formula & space group & theory & result \\
\hline
Nb$_3$ZrB$_4$ & #25 & r2SCAN & avg. Bader vol. (Zr) 12.7 Å³; avg. Bader vol. (Nb) 13.7 Å³; avg. Bader vol. (B) 10.3 Å³ \\
Mn6CN & R-3 & r2SCAN & avg. Bader vol. (Mn) 12.4 Å³; avg. Bader vol. (C) 10.6 Å³; avg. Bader vol. (N) 9.8 Å³ \\
PtCdLa$_2$O$_6$ & #14 & r2SCAN & avg. Bader vol. (La) 18.0 Å³; avg. Bader vol. (Cd) 13.4 Å³; avg. Bader vol. (Pt) 12.4 Å³; avg. Bader vol. (O) 12.5 Å³ \\
In$_3$AgCa$_6$ & #11 & r2SCAN & avg. Bader vol. (Ca) 17.2 Å³; avg. Bader vol. (Ag) 47.2 Å³; avg. Bader vol. (In) 48.2 Å³ \\
CuNaKCl$_3$ & #63 & r2SCAN & avg. Bader vol. (K) 21.3 Å³; avg. Bader vol. (Na) 8.8 Å³; avg. Bader vol. (Cu) 14.6 Å³; avg. Bader vol. (Cl) 32.2 Å³ \\
NiWP$_8$ & #163 & r2SCAN & avg. Bader vol. (W) 14.3 Å³; avg. Bader vol. (Ni) 10.6 Å³; avg. Bader vol. (P) 15.3 Å³ \\
AlPd$_3$Y$_2$ & #194 & r2SCAN & avg. Bader vol. (Y) 15.6 Å³; avg. Bader vol. (Pd) 23.2 Å³; avg. Bader vol. (Al) 11.4 Å³ \\
AgPtMgBa & #160 & r2SCAN & avg. Bader vol. (Ba) 29.5 Å³; avg. Bader vol. (Mg) 8.2 Å³; avg. Bader vol. (Pt) 36.9 Å³; avg. Bader vol. (Ag) 30.2 Å³ \\
Ni$_{12}$CrSi$_3$ & #123 & r2SCAN & avg. Bader vol. (Cr) 9.5 Å³; avg. Bader vol. (Ni) 10.5 Å³; avg. Bader vol. (Si) 10.8 Å³ \\
BiAcCs$_2$Se$_4$ & #10 & r²SCAN+rVV10 & avg. Bader vol. (Cs) 39.1 Å³; avg. Bader vol. (Bi) 25.1 Å³; avg. Bader vol. (Ac) 26.0 Å³; avg. Bader vol. (Se) 39.4 Å³ \\
InZn$_4$ & #63 & r2SCAN & avg. Bader vol. (Zn) 15.7 Å³; avg. Bader vol. (In) 21.4 Å³ \\
C18H26CuN4O8S2 & P-1 & r²SCAN+rVV10 & avg. Bader vol. (N) 12.0 Å³; avg. Bader vol. (H) 5.5 Å³; avg. Bader vol. (Cu) 9.9 Å³; avg. Bader vol. (C) 9.5 Å³; avg. Bader vol. (O) 16.8 Å³; avg. Bader vol. (S) 5.1 Å³ \\